Computed values

r²SCAN run on Ta3Cr2Si3B (space group P63/mcm) finished: G = 138 GPa, Young's modulus of elasticity = 337 GPa
r²SCAN run on monoclinic Zr5Pd5Cu2Au8 (space group P2/c) finished: G = 53 GPa, Young's modulus of elasticity = 144 GPa
r²SCAN+rVV10 run on orthorhombic OsIr2 (space group Immm) finished: G = 275 GPa, Young's modulus of elasticity = 674 GPa
r²SCAN+rVV10 run on cubic Sr3PbSe4 (space group Pm-3m) finished: G = 29 GPa, Young's modulus of elasticity = 73 GPa